{"compound": "Se vacancy decorated with F near the amorphous Al2O3/monolayer WSe2 interface", "system": "distance to interface 1 = 1.6 Å, in 1L-WSe2", "method": "HSE06+D3(BJ)", "remark": "one site in one model; includes a wider rearrangement of the stack; not checked against measurements", "binding energy (positive if bound) relative to interstitial F 0.1 Å into the amorphous Al2O3 (Fermi level at the VBM of monolayer WSe2) [eV]": 1.45, "binding energy (positive if bound) relative to interstitial F 0.1 Å into the amorphous Al2O3 (Fermi level at mid-gap of monolayer WSe2) [eV]": 0.88}